Computed values

## LaYAuZn [F-43m]
DFT-PBEsol results
density of states N(E) averaged over approximately E_F ± 0.4 eV: 0.941 states/eV per atom